Calculated properties

compound & symmetry & method & worst-axis ρ0λ [×10⁻¹⁶ Ω m²] \\
\hline
YHf3Pd12 & P4/mmm & r2SCAN meta-GGA & 61.4 \\